First-principles data

1. Mg2GeSe4 (Fd-3m, no. 227), biaxially strained by +0.75% in the (001) plane: LC-ωPBE calculated Eg^dir 5.052 eV, strain energy per atom 0.842 meV/atom, mean in-plane stress σ∥ (positive = tensile) 0.841 GPa [expt.: unstrained Mg2GeSe4 (orthorhombic, Pnma): band gap 2.02 eV (single crystal)]
2. HgO (P3221): r²SCAN+D4 calculated Eg^dir 1.855 eV
3. CoRh3P4S4 (R3, no. 146): LC-ωPBE calculated Eg^dir 6.889 eV
4. TiSnPtSe6 (P3m1, no. 156), uniaxial ε_[1-100] = +2%, ε⊥ = 0: HSE06+D3(BJ) (remark: doubtful) calculated Eg^dir 0.560 eV
5. orthorhombic MoF6, uniaxial strain ε = +0.75% along [001]: GW (G₀W₀@r²SCAN) calculated Eg^dir 7.616 eV
6. BaMgSeSO8 (R3): PBEsol+D3(BJ) calculated Eg^dir 4.505 eV
7. La2Te2S (R-3m, no. 166), biaxially strained by +1.5% in the (0001) plane: r²SCAN+D4 calculated Eg^dir 1.605 eV
8. SrZrO3 (R3c, no. 161), keeping the SrTiO3 lattice: DFT (PBEsol) calculated Eg^dir 4.171 eV
9. Sc5CuSe6S2 (R3m, no. 160), biaxially strained by -0.5% in the (0001) plane: HSE06 hybrid DFT calculated Eg^dir 1.971 eV, strain energy per atom 0.439 meV/atom, mean in-plane stress σ∥ (positive = tensile) -0.524 GPa
10. ordered Ga0.5Al0.375In0.125As0.75Sb0.25 (Cm, no. 8), uniaxial strain ε = -1.2% along [100]: HSE06 hybrid DFT calculated Eg^dir 0.905 eV, hole effective mass (harmonic mean over directions) 0.170 m_0, strain energy per atom 1.245 meV/atom, tension-positive uniaxial stress -1.265 GPa
11. ordered In0.875Ga0.125Se0.5S0.5 (P3m1, no. 156), uniaxial strain ε = +0.75% along [0001]: HSE06+D3 calculated Eg^dir 1.504 eV
12. C6H22Br4N2Sn (P-1, no. 2): r²SCAN+D3(BJ) calculated Eg^dir 4.482 eV
13. GeBr4 (I-42m): rVV10 calculated Eg^dir 2.361 eV
14. C27H22N2O (P-1, no. 2), under 3 GPa: DD-r²SCANH calculated Eg^dir 3.379 eV
15. Pb4SnSe5 (R-3m, no. 166): HSE06 hybrid DFT calculated Eg^dir 0.564 eV
16. Hf2SnS4Se2 (P-3m1): HSE06+D3(BJ) calculated Eg^dir 1.744 eV